DFT results

- (2×1)-reconstructed Si(100) carrying one H on every dimer atom, etch step (*Si)2(*SiH)GeF + HF(g) + H2O(g) → (*Si)2GeF2 + *SiH2 + H2O(g) (HF breaking the Ge-Si dimer bond, with H2O as the proton's relay; Ge in place of the reacting Si atom), 1.18 nm² cell: r²SCAN+rVV10 difference in zero-point energy between the transition state and the adsorbed state (TS minus adsorbed) -0.09 eV, ZPE correction to ETS (referenced to separated reactants) 0.09 eV, ZPVE correction to the pre-reaction co-adsorption energy of both molecules 0.17 eV, reaction ZPE change, ΔZPE_rxn (separated products minus separated reactants) 0.02 eV
- silylated SiO2 (α-cristobalite, (101) face) with 2.4 –OSi(CH₃)₃ and 2.4 residual OH per nm², reacted HCOOH (turned into C2H5O2 (with CH3 from the slab, on Si)), coverage 0.61 per nm²: r²SCAN on r²SCAN+rVV10 geometries (remark: one of several forms of this termination; other products may be lower) vacuum-level shift upon adsorption (vs. the adsorbate-free surface) 0.06 eV
- aqueous oxidation of the Si-Si bond of SiH-Si under the dimer of a nine-atom cage cut from Si(100) and capped with H (a cluster model of silicon) by H2O2, 3 further explicit waters, etchant at 1 mol/L, multistep oxidation: ωB97M-V/SMD//B3LYP-D4 (remark: this method missed its lab check) gas-phase electronic contribution to the activation free energy at 25 °C 70.1 kJ/mol, contribution of implicit solvation to the free energy of activation at 25 °C 12.3 kJ/mol, zero-point component ΔE_ZPE of the Gibbs activation energy at 25 °C -3.7 kJ/mol, thermal enthalpy contribution to the Gibbs free energy of activation at 25 °C -1.3 kJ/mol, −TΔS contribution to ΔG‡ at 25 °C 54.9 kJ/mol
- clean InP(001)-2×4 with mixed dimers, reaction Zn(CH3)2(g) → ZnCH3* + CH3* (dissociative adsorption; ZnCH3 goes to the P atom and CH3 to the In atom) at the two atoms of one dimer (bare In and bare P), 2.77 nm² cell: HSE06-D3(BJ)//r²SCAN+rVV10 (remark: not checked against measurements) E_ads before reaction (negative = bound) -0.70 eV, E(product) − E(separated reactants) -1.29 eV
- free-standing (011) slab of monoclinic (P21/c) ZrO2 with 8 cation layers, at -3% biaxial strain, bare: r²SCAN on r²SCAN+rVV10 geometries (remark: not checked against measurements) surface energy σ (mean of both faces, relative to the equally strained crystal) 1.54 J/m², total energy minus that of the strain-free bulk P21/c structure 505.1 meV per cation, energy of the bulk counterpart under the same strain above the strain-free bulk P21/c phase 77.0 meV per cation, magnitude of the vacuum potential step across the slab 0.00 eV
- zinc substituting for tin in a free-standing black-phosphorus-like puckered SnS monolayer: hybrid DFT (HSE06) (remark: a lower bound, as the guest's own compounds aren't counted; not checked against measurements) uncharged-defect formation energy (Sn-rich, μ_Zn from bulk hcp Zn) -0.37 eV, uncharged-defect formation energy (S-rich, μ_Zn from bulk hcp Zn) -1.19 eV
- splitting of RuCl(CO)* into co-products RuCl* and CO* on the (0001) face of ruthenium: rev-vdW-DF2 TS Ru···C distance (bond cleavage) 3.75 Å, rigid-slab imaginary frequency at the first-order saddle point, given as a positive number 88 cm⁻¹, net Bader charge on the adsorbate in the activated complex -0.63 e, zero-point energy contribution to the forward activation barrier -0.02 eV
- non-crystalline In–Ga–Zn oxide with [In]:[Ga]:[Zn] = 1:3:2, Ga atom (bonded to 4 O; 3.26 Å from the defect) at interstitial H (charge +1; as a hydroxyl; nearest metals Ga at 2.5 Å, In at 2.6 Å, Zn at 2.7 Å, Ga at 2.9 Å and Ga at 3.3 Å): HSE06 on r²SCAN geometries (remark: such values missed their lab check; a learned potential made the glass) ⁷¹Ga C_Q 15.7 MHz
- fluorinated m-HfO2(-111) (18.3 F/nm²), one impact of a neutral 25 eV H atom, incident along the normal, aimed at a point 0.1 Å from the highest Hf atom, on a line that passes 0.54 Å from F 1.8 Å above the top and 0.10 Å from Hf at the top, slab at 0 K: r²SCAN molecular dynamics (remark: one trajectory, not a mean) residual kinetic energy of the retained atoms when the run ends at 81 fs 0.89 eV, rise in the system's potential energy when the run ends at 81 fs 1.56 eV, energy lost to the surrounding solid (modeled as damping) by the end of the simulation at 81 fs 0.02 eV
- Si–Si oxidation by HO2⁻(aq) in silicon modeled as the SiH2(OH)-SiH2SiH3 cluster, 3 further explicit waters, etchant at 1 mol/L, multistep oxidation: PBE0-D3(BJ)/SMD//B3LYP-D4 (remark: this method missed its lab check) ΔG‡ at 25 °C (maximum rise in G from the reactants or any prior minimum) 31.9 kJ/mol, log10 of the Eyring rate constant per bond (s⁻¹) at 25 °C and 1 M etchant 7.2
- a Si dangling bond (backed by three N) with P in place of the Si near the interface of Si3N4 on the polar faces of GaN, 1.0 Å into the amorphous Si3N4 from interface 2, the N face, (000-1), of GaN against Si3N4: TASK (remark: one site in one model; the glass itself may hold the carrier; the same calculation in HSE06 missed its lab check) thermodynamic charge-state transition energy (0/-1) from the valence band top of GaN 3.05 eV
- cubic titanium nitride (Fm-3m): PBEsol on rescaled r²SCAN geometries (remark: not checked against measurements) bulk ballistic conductance per unit area along [1-21] at 300 K 1.30 ×10¹⁵ S/m²
- gas-phase reaction RhF6 → RhF4 + F2: rev-vdW-DF2//PBE0-D3(BJ) (remark: not checked against measurements) reaction enthalpy at 298 K 295.4 kJ/mol
- a-InGaZnO4 (cooling rate 270 K/ps), Ga atom (bonded to 4 O; 3.22 Å from the defect) at an O vacancy (charge +2; the missing O was bonded to 2 In and 1 Ga; nearest metals In at 2.6 Å, In at 2.6 Å, Zn at 2.8 Å, In at 2.9 Å and Ga at 3.1 Å): LAK on r²SCAN geometries (remark: such values missed their lab check; a learned potential made the glass; the sign means little, as η is near 1) ⁷¹Ga C_Q 23.7 MHz
- rhombohedral Bi3SbTe6 (R-3m), aluminum interstitial, an ordered alloy: r²SCAN+rVV10 Bader charge on Al for defect charge state q = +3 2.01 e, Bader charge on Al for defect charge state q = +1 1.87 e
- GaN:Ge (P6₃mc) with [Ge] = 6.1×10²⁰ cm⁻³ (1.39% of N sites), periodic array of neutral dopants, at the undoped r2SCAN lattice, no spin-orbit coupling: DFT (r2SCAN) (remark: not checked against measurements; one dopant per cell can't show mixed charge states) number of delocalized host-band carriers per dopant atom 0.00
- zinc-blende SiGe, fluorine interstitial, an ordered alloy, charge 0, spin 1/2, about Cs symmetry, nucleus: Si with 4 Ge at 2.38 to 2.40 Å, 5.51 Å from the atom with the most spin: PBEsol on HSE06 geometries (remark: this charge is never the stable one; the isotropic part lacks core polarization) isotropic HFCC of ²⁹Si -28.7 MHz, ²⁹Si anisotropic hyperfine parameter b (with A∥ = a + 2b) -2.32 MHz
- rhombohedral gallium oxide (R-3c), slip by 1/3[11-20] on (0001), between atomic planes 0.59 Å apart: LDA on r²SCAN geometries (remark: not checked against measurements) unstable stacking fault energy γ_usf with relaxation only normal to the slip plane 2803 mJ/m²
- Ir (Fm-3m), Al on Ir's site at the 1/2⟨110⟩ edge dislocation, Burgers vector 1/2⟨110⟩, line along ⟨112⟩, glide plane (111), one defect per 9.4 Å of line: DFT (PBEsol) (remark: the same calculation in r2SCAN missed its lab check in other metals) Eb to the dislocation, positive if attractive 0.49 eV
- gas-phase dissociative electron attachment e⁻ + MoO2Cl2(SMe2) → MoO2Cl(SMe2) + Cl⁻: ωB97M-V//ωB97X-D3(BJ) (remark: not checked against measurements) thermochemical threshold at 0 K -0.37 eV
- the reaction Mo(NH2)Cl2* → Mo(NH)Cl2* + H* on Mo/N-terminated β-Mo2N(001): r²SCAN+rVV10//rev-vdW-DF2 (remark: this method puts whole depositions too far uphill) reaction energy relative to isolated adsorbed species, without coadsorbate interactions 0.08 eV
- cubic gold (Fm-3m), free-standing 0.73 nm thick (110) film, 5 atomic layers, 300 K, current along [1-10]: RPBE on rescaled r²SCAN geometries (remark: not checked against measurements) width-normalized ballistic conductance at ΔEF = -0.2 eV 8.52 G₀/nm, width-normalized ballistic conductance at ΔEF = -0.1 eV 8.68 G₀/nm, width-normalized ballistic conductance at ΔEF = +0.1 eV 8.86 G₀/nm, width-normalized ballistic conductance at ΔEF = +0.2 eV 8.99 G₀/nm
- gaseous HfF3(NMe2), name: (dimethylamido)trifluorohafnium: CCSD(T)//ωB97X-D3(BJ) (remark: not checked against measurements) vertical IE 9.22 eV, adiabatic electron affinity EA_ad 0.14 eV, VDE of the anion 1.61 eV
- rhombohedral La2TeI2 (R-3m), r2SCAN structure: r²SCAN + Boltzmann transport with a constant mean free path (remark: not checked against measurements; without dispersion, so weakly bound layers or chains may lie too far apart) three-axis average of the transverse orbital MR at a field-mean free path product of 100 T nm 2.5 %, three-axis average of the transverse orbital MR at a field-mean free path product of 1000 T nm 89 %, orbital magnetoresistance with field parallel to current (average of three axes, B times mean free path = 100 T nm) 4.1 %, orbital magnetoresistance with field parallel to current (average of three axes, B times mean free path = 1000 T nm) 110 %